[HSE06 ΔSCF on r²SCAN+rVV10 geometries] bare, unpassivated (100) MgO, surface Mg atom (bonded to 5 O, and to Cl of the adsorbate; 0.1 Å above the adsorbate-free surface's top heavy atom) beside the adsorbed product of the step TiCl4 → TiCl3* + Cl*, coverage 0.71 per nm² (remark: its lab check passed, but had no case like this; the product may have lower forms): core-level Mg 2p3/2 binding-energy shift (relative to the substrate's own line) = 0.84 eV